At the ωB97M-V/SMD//B3LYP-D4 level, Si-Si bond cleavage in Si(OH)3-SiH3 (a cluster model of silicon) by F⁻ in aqueous solution (explicit solvation by 6 further H2O, 1 mol dm⁻³ etchant, by an associative mechanism) (remark: this method missed its lab check) shows a free energy of the pre-reaction complex with respect to the isolated reactants at 25 °C of 3.0 kJ/mol, a Gibbs energy of activation Δ‡G for TS1 measured from the isolated reactants (formation of the Si-F bond, 25 °C) of 25.7 kJ/mol, a Gibbs free energy at 25 °C of adduct intermediate Int1 referenced to the infinitely separated reactants of 17.7 kJ/mol, a G_rel of the second TS (Si–Si bond rupture, 25 °C, zero at the isolated reactants) of 39.4 kJ/mol, a Gibbs energy of the 2nd intermediate with respect to the infinitely separated reactants at 25 °C (bond ruptured, new group attached to the centre) of 13.1 kJ/mol and a Gibbs energy ΔG of transition state 3 (hydrogen transfer step) with respect to infinitely separated reactants at 25 °C of 13.7 kJ/mol. According to rev-vdW-DF2, pseudomorphic Ir on single-layer MoS2 (remark: the same calculation in r2SCAN+rVV10 missed its lab check on wetting) has a ΔE per atom for adding monolayer 1 from unstrained bulk metal (< 0 for wetting) of 2.80 eV, a per-atom energy of added monolayer 2 with the unstrained bulk metal as zero of 0.71 eV, a per-atom energy of added monolayer 3 with the unstrained bulk metal as zero of 0.65 eV, a surface energy change Δγ at 1 ML, with the film metal referenced to its bulk of 5.16 J m-2 and a first-layer binding energy per atom with respect to isolated gas-phase atoms (positive if bound) of 4.91 eV. According to PBEsol, wurtzite AlN with B on 8.33% of the cation sites (stress-free, one quasi-random Al44B4N48 cell, lowest unconstrained path found for polarization reversal in 48 formula units) (remark: not checked against measurements) has a ferroelectric switching energy barrier of 83.5 meV per formula unit. At the RPBE + transition-state theory with r2SCAN vibrations level, Al3Ni in Pnma, no. 62 (0.2 at% Al above stoichiometry) (remark: the same calculation in r2SCAN missed its lab check on diffusion in compounds; leaves out a mechanism that could be faster; a lower path may exist) shows an activation energy for net-transport (non-tracer) diffusion of Ni along the c axis at 300 °C of 2.37 eV, a lg D of Ni parallel to c at 100 °C, mass-transport diffusivity rather than tracer diffusivity, D in cm² s⁻¹ of -34.2, a lg D of Ni parallel to c at 300 °C, mass-transport diffusivity rather than tracer diffusivity, D in cm² s⁻¹ of -23.1 and a lg D of Ni parallel to c at 400 °C, mass-transport diffusivity rather than tracer diffusivity, D in cm² s⁻¹ of -20.0. At the r²SCAN level, Li at an interstitial site (Li_{i}) in monoclinic HfO2 (total spin moment of 0 μB in the +1 charge state and 1 μB in the 0 charge state) (remark: one charge is never the lowest (negative U); the host also self-traps holes; such energies were too low in their lab check) shows a vertical emission energy for radiative hole capture at charge state 0 of 3.74 eV. At the r2SCAN+rVV10 level, the reaction O-H* + CoCp2 → O-Co(C5H5)* + CpH (CoCp2 = bis(cyclopentadienyl)cobalt) on methyl-functionalized amorphous SiO2 (model of SiOCH) with 2.8 Si-CH3/nm² and 1.4 OH/nm² (1.45 nm² surface unit cell) (remark: this method missed its lab check on barriers; a spin crossing wasn't calculated; one patch of a glass that a learned potential made; the slab may have a lower form) shows an activation energy from the adsorbed state of 1.20 eV and an apparent barrier (transition state vs. separated reactants) of 0.50 eV. At the r2SCAN+rVV10 level, one Zn atom on a free-standing trigonal-prismatic (1H) MoSe2 monolayer with two adjacent Se top-bottom pairs missing (remark: not checked against measurements; assumes that the spin changes freely; leaving the opening costs more) shows an E_b for penetration through the sheet, from the landing site of 0.42 eV. At the ωB97M-V//r2SCAN+rVV10 level, an inhibitor layer of butylphosphonic acid (bound by BuPO3H2 + OH* → PC4H10O3* + H2O) on hydroxylated (-111) surface of monoclinic ZrO2, with 4.5 bridging OH groups per nm² (1.33 nm² surface unit cell) (remark: r2SCAN+rVV10 missed its lab check on layers' densities and losses) shows a reaction energy per added molecule from 0 to 0.8 per nm² of -1.98 eV, a reaction energy per added molecule from 0.8 to 1.5 per nm² of -2.41 eV, a reaction energy per added molecule from 1.5 to 2.3 per nm² of -2.62 eV, a reaction energy per added molecule from 2.3 to 3 per nm² of -1.33 eV, a reaction energy per added molecule from 3 to 3.8 per nm² of -1.35 eV and a reaction energy per added molecule from 3.8 to 4.5 per nm² of -1.73 eV. According to r2SCAN+rVV10//rev-vdW-DF2, the reaction CH2CHCH2* → CH2CHCH* + H* on Ni(111) (remark: the same calculation in rev-vdW-DF2 missed its lab check) has an activation barrier relative to the adsorbed reactant of 0.59 eV. According to binary-encounter-Bethe (BEB) theory on Hartree-Fock orbitals with an ωB97M-V threshold, gaseous BCl(OtBu) (name: (tert-butoxo)chloroboron) (remark: not checked against measurements) has a total ionization cross section at an incident electron energy of 50 eV of 14.9 Å², a total ionization cross section at an incident electron energy of 70 eV of 16.1 Å², a total ionization cross section at an incident electron energy of 100 eV of 15.8 Å², a total ionization cross section at an incident electron energy of 200 eV of 12.7 Å², a total ionization cross section at an incident electron energy of 500 eV of 7.48 Å² and a total ionization cross section at an incident electron energy of 1000 eV of 4.55 Å². According to RPBE//rev-vdW-DF2, dissociation of adsorbed C2H2 into 2 adsorbed CH on the Co/Si-terminated CoSi(100) surface has an activation barrier relative to the adsorbed reactant of 1.47 eV and a saddle-point energy with respect to the gaseous reactant of 0.13 eV. At the ωB97M-V//r2SCAN+rVV10 with a CCSD(T) cluster correction level, the etch step (*Si)2(*SiH)SiH + H2(g) → (*Si)2SiH2 + *SiH2 (H2 breaking the Si-Si dimer bond) on Si(100)-(2×1) surface with every surface dimer terminated by one H per atom (surface unit cell of 1.18 nm²) (remark: r2SCAN+rVV10 missed its lab check on barriers) shows an activation barrier relative to the adsorbed state of 2.79 eV, an energy of the transition state relative to the isolated reactants of 2.73 eV, a reverse activation energy of 3.01 eV and an overall activation energy, taken as the largest climb from any state to a later one of 2.79 eV. According to LC-ωPBE-D3(BJ)/SMD//B3LYP-D4, aqueous Ge-O scission with HF2⁻ as the etching species (GeCl2(OH)-OGeH3 cluster for GeO2) (microsolvated by 3 additional waters, etchant at 1 mol L⁻¹, second alternative to the lowest-energy path found, associative mechanism) (remark: this method missed its lab check) has an effective activation Gibbs energy at 25 °C (maximum rise above the lowest preceding minimum, reactants included) of 41.2 kJ/mol. According to transition-state theory on r2SCAN+rVV10, MoCl5 adsorbed on a full inhibitor layer of aniline (bound by aniline + OH* → C6H6N* + H2O; 3.9 per nm²) on amorphous Ta2O5 surface with an OH density of 4.7 nm⁻² (1.27 nm² surface unit cell, gas-phase pressure of 10 Pa) (remark: not checked against measurements; its electronic state is in doubt; one patch of a glass that a learned potential made; the adsorbed precursor is ionized, so this holds only at about one per cell; the slab has a lower form; with estimated vibrations) has a log10 θ_mol,eq (fractional, non-reactive) at 400 °C of -6.4. At the B2GP-PLYP-D3(BJ)//ωB97X-D3(BJ) level, the gas-phase dissociation GaMe2(NMe3) → GaMe2 + NMe3 (remark: not checked against measurements) shows a BDE at 0 K of 0.80 eV. According to rev-vdW-DF2, solid Ga2(C5H10N)2H4 (C5H10N has SMILES C1CC[N-]CC1) (P21/c phase, molecular solid, 2 formula units in each primitive cell) has a Ga-N bond length (avg.) of 2.027 Å, a shortest H···H contact between neighboring molecules of 2.32 Å, a closest intermolecular C···H contact of 3.00 Å, a shortest C···C contact between neighboring molecules of 3.64 Å and a closest intermolecular Ga···C contact of 3.87 Å. At the harmonic transition-state theory on rev-vdW-DF2 level, the reaction Ru(cymene)(chd)* → Ru(cyclo[C(CH(CH3)2)CHCHC(CH2)CHCH])(chd)* + H* on Ru(0001) precovered with 5.0 H per nm² (1.59 nm² cell, chd: 1,3-cyclohexadiene, cymene: p-cymene) (remark: this method missed its lab check on clean surfaces' barriers; the search may have missed a lower arrangement of the layer; any barrier to entering the layer is left out; may be too fast, as any rise to the separated fragments isn't counted) shows a log10 of the reactive sticking coefficient at 300 °C, neglecting site blocking by the layer of 0.0. At the LAK on r2SCAN geometries level, a Ga atom (bonded to 6 O; to 5 O without the defect; 3.92 Å from the defect) at interstitial H (charge -1; as H on metal; nearest metals Ga at 1.7 Å, Zn at 1.7 Å, Ga at 3.0 Å, In at 3.3 Å and Ga at 3.4 Å) in amorphous InGaZnO4 (remark: such values missed their lab check; a learned potential made the glass; the structure isn't a minimum in HSE06; usually not the lowest form at this charge) shows a ⁷¹Ga quadrupole coupling C_Q (eQV_zz/h) of -17.9 MHz. According to rev-vdW-DF2, Mo/Si-terminated tetragonal MoSi2(110) with one Mo atom at 4.6 Å depth replaced by F (F does not stay on-site when relaxed) has a z(F) − z(top atoms of clean surface) of -4.56 Å, a displacement Δr of F from its nominal lattice site of 1.17 Å, a shortest F–Si distance of 1.72 Å, a F Bader charge of -0.94 e and a greatest distance moved by a host atom of 0.26 Å. According to LAK + Landauer transport, the fcc Cu(001) / fcc Rh(001) junction (listed from the bottom up, coherent, strained by up to 3.1%, close-packed rows parallel) (remark: the same calculation in r2SCAN missed its lab check; an idealized interface) has a RA product of 0.491 fΩ m², a ⟨R⟩ for electrons impinging from the bottom Cu lead of 20.0 %, a mean reflection coefficient for electrons arriving from the top Rh layer of 65.0 % and a Landauer conductance per unit area of 0.8655 ×10¹⁵ S/m². At the ωB97M-V//r2SCAN+rVV10 level, the reaction O-H* + Ti(OiPr)4 → O-Ti(OiPr)3* + iPrOH (first ligand exchange) on Ge(100)-(2×1) with OH-Ge-Ge-H dimers, all oriented the same way along the row (surface cell area 1.28 nm²) (remark: r2SCAN+rVV10 missed its lab check on barriers) shows an E_a,overall incl. desorption (largest energy increase from any state to a later one) of 0.55 eV. At the ωB97M-V//r2SCAN+rVV10 level, MeOH adsorbed on fluorinated rutile TiO2(110), with 5.2 terminal F and 5.2 bridging F per nm² (coverage 0.87 × 10¹⁴ cm⁻², molecular state) (remark: not checked against measurements; depends on the slab's thickness; the surface is metastable, as it has a lower form) shows an adsorption energy, negative when adsorption is favourable of -0.53 eV. At the r2SCAN ΔSCF level, a N-site vacancy neighboring P incorporated on the Si sublattice (V_{N}–P_{Si}) in beta-Si3N4 (charge +2, on the N site with 3 Si at 1.73 to 1.74 Å, atom: Si with 3 N at 1.70 to 1.73 Å, 1.8 Å from the defect) (remark: such values missed their lab check; the frozen core may make Si's shifts 10 to 20% too large; less sure, as charge may have moved towards the hole) shows an E_B(Si 2p) − E_B(Si 2p, perfect crystal) of 0.93 eV and a final-state term of the Si 2p CLS (referenced to the defect-free bulk) of -0.63 eV. At the r2SCAN ΔSCF on HSE06 geometries level, an O atom (bonded to 1 H at 0.97 Å, 1 Ga at 2.04 Å and 1 Hf at 2.27 Å; bonded to the added H; 0.4 Å into the amorphous InGaZnO4 from the interface) at interstitial H (charge +1; 0.5 Å into the amorphous HfO2 from the interface) in a stack of amorphous HfO2/amorphous InGaZnO4 heterostructure (remark: atoms' shifts narrowly missed their lab check; one small model of the interface) shows an O 1s core-level shift relative to the same atom in the defect-free structure of 2.47 eV.